Calculated properties

crystal, symmetry, functional, mean distance from the Zn site to its 4 nearest neighbours [Å]
CsH3Zn2S2O10, #12, PBEsol, 2.057